DFT results

Q: What does r2SCAN ΔSCF on r2SCAN+rVV10 geometries give for a surface Ru atom (bonded to 6 Al and 4 Ru, and to F of the adsorbate; level with the adsorbate-free surface's top heavy atom) beside reacted HF (split into F (on Al and Ru) and H (on Ru)) on bare RuAl(110) (coverage 1.00 per nm²) (remark: its lab check passed, but had no case like this; other products may be lower)?
A: The Ru 3d5/2 core-level shift with respect to the substrate line is -0.16 eV, the Ru 3d5/2 initial-state shift vs. the substrate line is 0.00 eV and the relaxation contribution to the Ru 3d5/2 chemical shift with respect to the substrate peak is -0.16 eV.